compound, symmetry, case, theory, remark, result, experimental value
Pb₃Sn₂SSe₄ (11-20), "R3m, rhombohedral", 8.5 Å slab, DFT-r2SCAN, -, surface energy 0.22 J/m², -
SnSi2Ge3, Cm, "(010) surface, 6.1 Å film, hydrogen-capped", DFT-HSE06, -, electron affinity 2.96 eV, -
Fe₃Ni₄, "C2/m, monoclinic", -, SevenNet-0 (machine-learned potential), without LO-TO splitting, highest zone-center phonon frequency 268 cm⁻¹, -
In₄Te₂SeS, "Pm, monoclinic", "2D sheet, 2-layer", PBE+D3(BJ), -, hole mass (harmonic mean over directions) 1.650 m_e, -
AuH₄CoO₄, "P-1, triclinic", "2D sheet, 2-layer", rVV10, -, electron affinity 3.29 eV, -
C54 TiSi2, Fddd, "(001) surface, 10.6 Å film", DFT-PBE, doubtful: it includes the strain energy of another functional's geometry, surface energy 1.87 J/m², -
Pb₃SnGe₂P₆, "P31m, trigonal", -, DFT (LDA), -, volume 27.0 Å³ per atom, -
KI, "Immm, orthorhombic", "sulfur substitutional on iodine, -2.25% biaxial strain in the (110) plane, 1/16 doping", DFT (LDA), doubtful: it includes the strain energy of another functional's geometry, substitution energy 3.21 eV, -
BaCl₂ (10-10), "P-62m, hexagonal", 20.8 Å slab, HSE06@PBE, -, computed smallest direct gap 5.932 eV, -
MoPt2Si3, Pmc21, "neutral Si interstitial, 24-atom cell", DFT-PBE, -, density of states within about 0.4 eV of the Fermi level 0.346 states/eV per atom, -
NiAs-type AuSn (11-20), -, 8.6 Å slab, PW91, -, density of states within about 0.2 eV of the Fermi level 0.418 states/eV per atom, -
CaMg₂, "P6₃/mmc, hexagonal", -, DFT-PBE, doubtful, density of states within about 0.4 eV of the Fermi level 0.731 states/eV per atom, -
rock-salt BaO (110), "Fm-3m, cubic", 9.8 Å slab, rigid-ion Morse (force field), -, surface energy 1.00 J/m², -
InGaN₂, "P3m1, trigonal", "neutral hydrogen interstitial defect, -1% biaxial strain in the (0001) plane of the ordered structure, 36-atom supercell, referenced to the pure elements", PBE+D3, doubtful: it includes the strain energy of another functional's geometry, formation energy 1.07 eV, -
RuRhAgAl, F-43m, "neutral Al-on-Ru antisite, 32-atom cell, from the pure elements", MACE-MPA-0 (machine-learned potential), -, formation energy -1.48 eV, -
Fe₃MnPtNi (110), "P4mm, tetragonal", 7.2 Å slab, DFT (LDA), doubtful, computed band gap 0.00 eV, -
SnP, -, "(100)-oriented slab, ≈12 Å thick, Sn → Al substitution at the outermost Sn sites", rev-vdW-DF2, doubtful, density of states within about 0.2 eV of the Fermi level 0.342 states/eV per atom, -
TiMoN (110), "I4₁md, tetragonal", 5.9 Å slab, vdW-DF-C09, -, density of states within about 0.2 eV of the Fermi level 0.955 states/eV per atom, -
InSb (110), -, 14.1 Å slab, PBE+D3, -, electron affinity 4.12 eV, "electron affinity 4.59 eV (single crystal, (110) face, photoelectric threshold minus gap)"
TiWO₄, "Pc, monoclinic", -, DFT-PBEsol, -, density 8.227 g/cm³; mean distance to the nearest neighbour 1.995 Å; lattice constant a 4.897 Å; lattice constant b 4.856 Å; lattice constant c 5.148 Å; β of the conventional cell 102.8 °, -
CaH₂GeO₄, "I-42d, tetragonal", -, DFT-PBEsol, -, formation energy -1.95 eV per atom, -
Al₃AsP₂O₁₂, "C2, monoclinic", -, DFT-PBE, -, mean distance from As to its 4 nearest neighbours 1.705 Å; mean distance from P to its 4 nearest neighbours 1.539 Å, -
Ag₂GeS₃ (010), "Cmc2₁, orthorhombic", 7.0 Å slab, DFT-PBE, -, ionization potential 5.74 eV, -
AgNO₂, "Imm2, orthorhombic", "carbon substitutional on nitrogen, sublattice concentration 1/8", r2SCAN+D3(BJ), -, lattice constant a 3.206 Å; lattice constant b 6.330 Å; lattice constant c 5.130 Å; mean distance from the doped site to its 2 nearest neighbours 1.235 Å; change in volume per atom -0.151 %, -